Calculated properties

| Crystal | Case | Method | Remark | H_rel (298 K, separated reactants as zero) [kJ/mol] |
|---|---|---|---|---|
| product complex of the gas-phase ligand exchange Ir(hfac)(CO)2 + AlCl3 → IrCl(CO)2 + Al(hfac)Cl2 | singlet; hfac: hexafluoroacetylacetonate | ωB97M-V//ωB97X-D3(BJ) | not checked against measurements | -149.1 |
| reactant complex of the gas-phase reaction Ru(C2H5)Cp(CO)2 + Si(OH)3(Si(OH)3) → Ru(Si(OH)3)Cp(CO)2 + Si(OH)3(CH2CH3) | singlet; second reactant: a molecular model of an oxygen vacancy, which is an Si-Si bond; surface modeled: silica | ωB97M-V//ωB97X-D3(BJ) | not checked against measurements | -26.8 |